Simulation summary

* Pd₂ZnBi (P4/mmm): r²SCAN Pd 4d orbital occupancy per atom 9.5, occupied Pd 4d band center relative to the Fermi level -2.89 eV, Zn 3d orbital occupancy per atom 10, occupied Zn 3d band center relative to the Fermi level -7.29 eV, Bi 6s orbital occupancy per atom 1.9, occupied Bi 6s band center relative to the Fermi level -10.86 eV
* UTiF₆ (Immm): r²SCAN+U F 2p orbital occupancy per atom 5.5, band center ε_2p − E_VBM of occupied F states -6.87 eV